Calculated properties

Calculations on TiTa$_2$Ni$_2$C$_3$ (space group I4/mmm) with r²SCAN yield an energy relative to the most stable decomposition products of 59 meV per atom.